Calculated properties

| Crystal | System | Functional | Remark | Result |
|---|---|---|---|---|
| alpha-quartz germanium dioxide | substitutional Be on the Ge site (BeGe) | r2SCAN meta-GGA | - | Bader charge of the Be atom (defect charge +3) 1.77 e; Bader charge of the Be atom (defect charge +2) 1.76 e; Bader charge of the Be atom (defect charge -2) 1.77 e |
| ζ-niobium pentoxide | substitutional Be on the Nb site (BeNb) | r2SCAN meta-GGA | this charge state isn't settled | Bader charge of the Be atom (defect charge +3) 1.77 e; Bader charge of the Be atom (defect charge +2) 1.76 e; Bader charge of the Be atom (defect charge +1) 1.77 e; Bader charge of the Be atom (defect charge 0) 1.76 e; Bader charge of the Be atom (defect charge -3) 1.77 e |